Calculated properties

Y3Ru2Ni (P4/mmm), -1% biaxial strain in the (110) plane by TASK (remark: doubtful) → near-Fermi-level density of states (DOS, window half-width ≈ 0.2 eV) 0.378 states/eV per atom
BiO$_2$ (C2/c), -2.4% uniaxial deformation along [100], cell otherwise fixed by r²SCAN → softest optical mode frequency at q = 0 (negative if unstable) 60.02 cm⁻¹